Calculated properties

Formula, Space group, Case, Functional, Remark, Energy change ΔE on forming the pair from isolated defects [eV]
GaPb7S4Te4, P1, middle pair, HSE06 hybrid DFT, doubtful: it includes the strain energy of another functional's geometry, -0.679
Nb3W9S16Cl2Te6, "P3, no. 143", pair in the close arrangement, HISS, doubtful: it includes the strain energy of another functional's geometry, 0.896
Be25As2Te27, Imm2, middle pair, OFR2, doubtful: it includes the strain energy of another functional's geometry, -0.215
Hf7TiZn2Ge2C4, "Aem2, no. 39", well-separated dopants, r2SCAN+SOC, doubtful: it includes the strain energy of another functional's geometry, 0.056
In2CdGa5Se6S2, "Cm, no. 8", well-separated dopants, vdW-DF-cx, doubtful: it includes the strain energy of another functional's geometry, 0.201
Sn3Bi12S19Cl2, P31m, far pair, MS0, doubtful: it includes the strain energy of another functional's geometry, 0.289
Ag4Hg2Sn2S5ClSe2, "P1, no. 1", pair in the middle configuration, DFT (PBEsol), doubtful, -0.538
Ti7VMo4Co4, "Immm, no. 71", pair in the close arrangement, HSE12s, doubtful: it includes the strain energy of another functional's geometry, 0.060
Zn4AuP7, P1, close pair, PET-OMat-S (machine-learned potential), -, -0.347
Pb4Hf2Ti2SeO11, "P1, no. 1", well-separated dopants, HSE06 hybrid DFT, doubtful: the reference from which the result counts may be unsound, 0.383
GaAl5GeBN8, Fmm2, far pair, rev-vdW-DF2, doubtful: it includes the strain energy of another functional's geometry, -0.704
In6Ga6PN9As2, "P3m1, no. 156", well-separated dopants, r2SCAN meta-GGA, -, 0.396
GaAl3B4CN7, P1, far pair, PET-OMat-S+D3(BJ) (machine-learned potential), "doubtful: the cells may differ in a second way, such as a distortion that only some of them made, so their differences needn't come from the stated change", -1.920
Sc2Mo2Cr7Co, P21, middle pair, HSE06 hybrid DFT, doubtful: it includes the strain energy of another functional's geometry, -0.240
HfSc8Ge3N3, Cm, far pair, HSE06 hybrid DFT, doubtful: it includes the strain energy of another functional's geometry, 0.302
In2Al6SnSb7, Imm2, middle pair, HSE06 hybrid DFT, doubtful: it includes the strain energy of another functional's geometry, -0.201
Ta4ScV7, P2/m, far pair, DFT (PBEsol), -, -0.044
Mg2Ac4Ni2O11N, "Pm, no. 6", well-separated dopants, BEEF-vdW, doubtful: it includes the strain energy of another functional's geometry, -0.128
In7SnAs5Sb, "P1, no. 1", pair in the close arrangement, DFT (PBEsol), doubtful, -0.154
Cd25Fe2S27, "R3m, no. 160", well-separated dopants, PET-OMat-S (machine-learned potential), -, -0.015
Ti9In2Pd16, "Cm, no. 8", pair in the close arrangement, HSE06 hybrid DFT, doubtful: it includes the strain energy of another functional's geometry, 0.893
In5Al2SiSb6, P1, close pair, PET-OMat-S (machine-learned potential), doubtful, 0.315
Mg3Zn18S9P2Te10, Cm, far pair, r2SCAN+D3(BJ)+SOC, doubtful: it includes the strain energy of another functional's geometry, 0.042
Ge2MgSb7Te14, P3m1, middle pair, PET-MAD-S 1.6 (machine-learned potential), doubtful: it includes the strain energy of another functional's geometry, 0.021